Computed values

- monoclinic La<sub>5</sub>Sn<sub>4</sub> in C2/m: r²SCAN Bader partial charge averaged over La sites 1.21 e, Bader partial charge averaged over Sn sites -1.51 e
- tetragonal Ca<sub>2</sub>MgPt<sub>3</sub>Ga<sub>4</sub> in P-4m2: r²SCAN DOS(E<sub>F</sub>) (with SOC) 0.47 per eV per atom
- tetragonal BaRh<sub>2</sub>GaGe in I4mm: r²SCAN main component V<sub>zz</sub> of the EFG tensor at Ba -16.5 ×10²¹ V/m², asymmetry parameter η of the Ba EFG tensor 0.00, modulus of the barium nuclear quadrupole coupling e²Qq/h 94.3 MHz, highest Ba NQR frequency 47.1 MHz, main component V<sub>zz</sub> of the EFG tensor at Rh 2.42 ×10²¹ V/m², asymmetry parameter η of the Rh EFG tensor 0.06
- tetragonal La<sub>2</sub>Pd<sub>4</sub>Ga<sub>3</sub>Sn in P-4m2: r²SCAN ⟨V<sub>Bader</sub>⟩(La) 22.4 Å3, ⟨V<sub>Bader</sub>⟩(Pd) 22.1 Å3, ⟨V<sub>Bader</sub>⟩(Ga) 16.4 Å3, ⟨V<sub>Bader</sub>⟩(Sn) 21.5 Å3
- monoclinic Ag<sub>4</sub>Au<sub>3</sub>Sn<sub>2</sub> in C2/m: r²SCAN ⟨V<sub>Bader</sub>⟩(Ag) 17.1 Å3, ⟨V<sub>Bader</sub>⟩(Au) 21.3 Å3, ⟨V<sub>Bader</sub>⟩(Sn) 19.7 Å3
- RhPd5Zn6 in Cmmm: r²SCAN elastic modulus c<sub>44</sub> 92.3 GPa, elastic modulus c<sub>55</sub> 91.8 GPa, elastic modulus c<sub>66</sub> 42.9 GPa
- NaCoInF6 in P-31c: r2SCAN+U ratio of bulk to shear moduli (K/G) 2.06, longitudinal sound velocity 4.18 km s⁻¹, sound velocity v<sub>T</sub> (shear mode) 2.27 km s⁻¹, Debye velocity 2.53 km s⁻¹, Debye characteristic temperature 316 K, minimum lattice thermal conductivity 0.85 W m⁻¹ K⁻¹
- Cs2AgAlAs2 in Ibam: r2SCAN+rVV10 occupied As 4s band centre relative to the VBM -10.16 eV, As 4p PDOS per atom integrated over occupied states 4.3, occupied As 4p band centre relative to the VBM -2.07 eV
- rhombohedral Y<sub>2</sub>Co<sub>15</sub>Cu<sub>2</sub> in R-3m: r²SCAN Bader partial charge averaged over Y sites 1.72 e, Bader partial charge averaged over Co sites -0.21 e, Bader partial charge averaged over Cu sites -0.14 e
- FrPH in P1: HSE06 theoretical band gap 2.42 eV
- tetragonal CrCo<sub>2</sub>GaC in P4/mmm: r²SCAN L* value 74, CIELAB a* 4, yellowness (b*) 4, C* (CIELAB color) 5
- Sr3Ir4Zn2 in C2/m: r²SCAN electronic density of states at the Fermi level N(E<sub>F</sub>) 0.64 per eV per atom
- ScPdAl3 in Pnma: r²SCAN (remark: metallic, and in good metals electrons carry most of the heat) ratio of bulk to shear moduli (K/G) 2.23, longitudinal sound velocity 6.17 km s⁻¹, sound velocity v<sub>T</sub> (shear mode) 3.27 km s⁻¹, Debye velocity 3.65 km s⁻¹, Debye characteristic temperature 418 K, minimum lattice thermal conductivity 1.0 W m⁻¹ K⁻¹
- monoclinic PuBr<sub>2</sub>Cl<sub>6</sub> in C2/c: r2SCAN+rVV10 convex hull distance ΔE<sub>hull</sub> 62 meV atom⁻¹, energy of cohesion 2.81 eV per atom, calculated density 3.63 g/cm^3, ΔE<sub>f</sub> with SOC -1.208 eV per atom
- trigonal ordered Cd<sub>0.5</sub>Zn<sub>0.5</sub>Te<sub>0.5</sub>Se<sub>0.5</sub> in P3m1: r2SCAN+rVV10 shifted to the HSE06 gap long-wavelength refractive index 2.66, optical dielectric constant 7.09, refractive index at 589 nm 2.78, birefringence Δn at long wavelengths 0.056, birefringence (λ = 589 nm) 0.202, energy at which direct absorption first reaches 1 per micrometre 0.83 eV
- monoclinic Fr<sub>3</sub>(SO<sub>4</sub>)<sub>2</sub> in C2/m: HSE06 theoretical band gap 0.57 eV